{"formula": "orthorhombic HfInCuO4", "sg": "No. 26", "case": "Zr atom occupying a Hf lattice site, 1 out of 4", "xc": "r2SCAN", "a-axis lattice constant [Å]": 3.241, "cell parameter along the b axis [Å]": 9.995, "lattice constant c [Å]": 5.468, "mean distance between the dopant and its 6 nearest neighbours [Å]": 2.148, "relative change in volume per atom [%]": -0.009}
{"formula": "rhombohedral Pt3Ti4", "sg": "No. 148", "case": "neutral H at an interstitial site, supercell of 28 atoms", "xc": "HSE06", "density of states N(E) averaged over approximately E_F ± 0.4 eV [states/eV per atom]": 0.646}
{"formula": "MgAu5Ag2", "sg": "C2/m", "case": "neutral Ag-on-Mg antisite, 32-atom cell, from the pure elements", "xc": "PBEsol", "E_f [eV]": 1.50}
{"formula": "orthorhombic CoV5", "sg": "No. 65", "xc": "HSE06", "density of states N(E) averaged over approximately E_F ± 0.4 eV [states/eV per atom]": 0.682}
{"formula": "CuGa2Te4", "sg": "P-42m", "case": "Sb substituting for Te, 1 in 16", "xc": "r2SCAN", "a-axis lattice constant [Å]": 5.723, "lattice constant c [Å]": 6.297, "mean distance between the dopant and its 3 nearest neighbours [Å]": 2.630, "relative change in volume per atom [%]": -0.243}
{"formula": "tetragonal CaLiAs", "sg": "No. 129", "xc": "HSE06", "volume per atom [Å3/atom]": 20.7}
{"formula": "monoclinic ReMoS3Se", "sg": "No. 10", "case": "sheet, 1 ML", "xc": "rVV10", "density of states N(E) averaged over approximately E_F ± 0.2 eV [states/eV per atom]": 0.530}
{"formula": "rhombohedral GaCdAsS", "sg": "No. 160", "case": "(11-20) slab, 16.2 Å thick", "xc": "r2SCAN", "ionisation energy [eV]": 5.57}
{"formula": "tetragonal AlRh9V2", "sg": "No. 123", "case": "neutral Rh on the vanadium site, supercell of 48 atoms", "xc": "r2SCAN+D3(BJ)-ATM", "density of states N(E) averaged over approximately E_F ± 0.4 eV [states/eV per atom]": 0.805}
{"formula": "hexagonal BeNaP", "sg": "No. 187", "xc": "PBEsol", "E_f [eV per atom]": -0.44}
{"formula": "triclinic Mg4Si4SeO11", "sg": "No. 1", "case": "middle pair", "xc": "HSE06", "remark": "doubtful: the cells may differ in a second way, such as a distortion that only some of them made, so their differences needn't come from the stated change", "calculated largest energy gap near the Fermi level [eV]": 3.970}
{"formula": "hexagonal Bi2RuSc6", "sg": "No. 189", "case": "neutral H at an interstitial site, supercell of 27 atoms", "xc": "HSE12s", "density of states N(E) averaged over approximately E_F ± 0.4 eV [states/eV per atom]": 0.632}
{"formula": "ε-Ti2N", "case": "vanadium atom occupying a Ti lattice site, 25% V doping", "xc": "PBEsol+DMFT", "largest local d moment surviving at long times in the paramagnet [μ_B]": 0.340, "largest instantaneous d-electron local moment [μ_B]": 1.905}
{"formula": "monoclinic Al6CuNi3Pt2", "sg": "No. 8", "case": "Ag atom occupying a Pt lattice site (next to 8 Al, 1 Cu, 4 Ni and 1 Pt), 1 out of 6", "xc": "r2SCAN", "a-axis lattice constant [Å]": 12.56, "cell parameter along the b axis [Å]": 4.179, "lattice constant c [Å]": 7.259, "mean distance between the dopant and its 14 nearest neighbours [Å]": 2.768, "relative change in volume per atom [%]": 0.567}
{"formula": "Ge4S2SeTe", "sg": "P21/m", "case": "(010) surface, 9.8 Å film", "xc": "PBEsol", "E_surf [J/m^2]": 0.31}
{"formula": "tetragonal Ir12Hf3Sc", "sg": "No. 123", "case": "neutral vacant Ir site (site 3 of 5), supercell of 32 atoms", "xc": "vdW-DF2", "density of states N(E) averaged over approximately E_F ± 0.4 eV [states/eV per atom]": 0.837}